Computed values

compound & symmetry & method & result \\
\hline
BiEuSr$_2$O$_6$ & R$\bar{3}$, no. 148 & r²SCAN & VB effective density of states at 300 K 2.4e+20 per cm³; E(VB) − E(VB−1) in the spin channel of the valence-band maximum 0.00 eV; E$_{VBM}$ − E$_{VBM}$(opposite spin) 0.94 eV \\
RbLaP2S6 & P21/c & r2SCAN+rVV10 & E$_{form}$ -1.21 eV/atom \\
Ta$_3$BaSe$_6$ & P6$_3$/mcm, no. 193 & r2SCAN+rVV10 & cell volume per atom 25.9 A^3/atom \\
Nb$_2$BiO$_6$ & C2/m, no. 12 & r²SCAN & Bi 6s PDOS per atom integrated over occupied states 1.8; mean energy of the filled bismuth 6s states measured from the Fermi level -10.99 eV; Bi 6p PDOS per atom integrated over occupied states 1.2; mean energy of the filled bismuth 6p states measured from the Fermi level -6.64 eV; Nb 4d PDOS per atom integrated over occupied states 2.6; mean energy of the filled niobium 4d states measured from the Fermi level -6.50 eV \\
GaPdHf$_4$ & I422, no. 97 & r²SCAN & Pd quadrupolar coupling magnitude 29.0 MHz; highest-frequency Pd NQR line 8.71 MHz; electric field gradient V$_{zz}$ at Ga 7.11 ×10²¹ V/m²; quadrupole asymmetry parameter for gallium 0.00; Ga quadrupolar coupling magnitude 29.4 MHz; highest-frequency Ga NQR line 14.7 MHz \\
Fe$_3$Ge$_2$ & R$\bar{3}$m, no. 166 & r²SCAN & average Fe Bader charge 0.17 e; average Ge Bader charge -0.25 e \\
Al$_2$Pd$_5$ & Pnma, no. 62 & r²SCAN & E$_{form}$ -0.73 eV/atom \\
Al$_8$Sc$_3$Y & P3m1, no. 156 & r²SCAN & worst-axis ρ$_{0λ}$ 15.8 ×10⁻¹⁶ Ω m² \\